Computed values

Calculations on CaMgAl (P-62m, No. 189) with HSE03 yield a calculated band gap of 0.00 eV. With vdW-DF-C09, we obtain for the point defect V_Se (q = 0) (site 7 of 7) in Zn8SSe7 (P3m1, No. 156) (48 atoms per supercell, pure elements as reference) (remark: doubtful: it includes the strain energy of another functional's geometry) a formation energy of 3.94 eV.